Calculated properties

Formula; Symmetry; Case; Functional; Refractive index at 589 nm on HSE06's bands; Birefringence at 589 nm on HSE06's bands
rhombohedral Rh(NO3)3; R-3c, no. 167; wavelength: 589; HSE06 hybrid DFT; 1.72; 0.252